{"formula": "a free-standing (010) film of 6 cation layers cut from polar orthorhombic (Pca21) ZrO2", "case": "polar axis c, bare", "xc": "one-shot HSE06 on r²SCAN+rVV10 orbitals and geometries", "remark": "not checked against measurements", "surface energy γ (mean of both faces) [J/m2]": 1.75, "E − E(bulk monoclinic P21/c) [meV per cation]": 550.0, "energy of the parent bulk crystal relative to the bulk monoclinic (P21/c) phase [meV per cation]": 62.4}